compound & case & theory & remark & ¹⁷O quadrupole coupling C_Q (eQV_zz/h) [MHz] \\
\hline
InGaZnO$_{4}$ in the amorphous phase & O atom (bonded to 1 Ga and 2 Zn; 3.77 Å from the defect) at an O vacancy (charge +2; the missing O was bonded to 2 In and 1 Zn; nearest metals In at 1.9 Å, In at 2.3 Å, Zn at 2.4 Å, Ga at 3.4 Å and Ga at 3.5 Å) & LAK on r2SCAN geometries & such values missed their lab check; a learned potential made the glass; includes a lasting rearrangement of the glass & 4.34 \\